Hf2PtS2Te3Se in Cm by PET-OMat-S (machine-learned potential) (remark: doubtful: it includes the strain energy of another functional's geometry) => formation energy -0.8 eV per atom